Calculated properties

compound & symmetry & case & theory & electron-phonon resistivity at 300 K [μΩ-cm] \\
\hline
WMoRu$_5$Cu & Amm2 & cell parameters taken from WMoRu$_5$Ag & r²SCAN & 35.9 \\
VMo & P4/nmm & superlattice with 4/4 periodicity & r²SCAN & 13.3 \\
MoPtNi$_2$ & I4/mmm & - & PBEsol & 16.4 \\
TiMo2 & Fd-3m & - & r²SCAN & 14.0 \\
PtNiAl$_2$ & P4/mmm & - & PBEsol & 12.5 \\
TiIr$_7$ & Fm$\bar{3}$m & - & r²SCAN & 9.2 \\
PtAu$_2$ & I4/mmm & - & r²SCAN & 3.5 \\
AuCu$_6$Zn & P4/mmm & cell parameters taken from NiCu$_6$Zn & r²SCAN & 2.8 \\
YLiAu$_4$ & R3m & cell parameters taken from YPdAu$_4$ & PBEsol & 65.2 \\
TaNbGe$_2$Si$_2$ & Amm2 & - & r²SCAN & 11.3 \\
Zr$_3$NiPdCuAl$_3$ & P$\bar{6}$ & - & r²SCAN & 64.3 \\
NbTiN2 & Pmc21 & on the lattice of NbMoN2 & PBEsol & 36.1 \\
TiPtNi$_2$ & P4/mmm & - & r²SCAN & 12.5 \\
ScAl2 & P6/mmm & - & PBEsol & 12.9 \\
InAuNiSn & P3m1 & (11$\bar{2}$0) biaxial strain, ε = +0.75% & r²SCAN & 9.3 \\
Ta2WAl3 & R-3m & - & r²SCAN & 71.4 \\
Pt$_5$Al & P4/mmm & - & r²SCAN & 17.0 \\
MgRh$_2$Zn & Fm$\bar{3}$m & - & r²SCAN & 5.8 \\
TaMoPt$_2$ & Cmmm & - & PBEsol & 22.1 \\
Rh$_3$Pt & I4/mmm & - & r²SCAN & 6.4 \\
Mo4ZnAlC2 & P-6m2 & - & PBEsol & 17.9 \\
Y$_3$CdAl$_3$Ge$_2$ & P$\bar{6}$2m & - & r²SCAN & 66.7 \\
SrNiSn$_3$ & I4mm & - & r²SCAN & 21.2 \\
V$_6$RhCo & Pm$\bar{3}$ & - & r²SCAN & 24.6 \\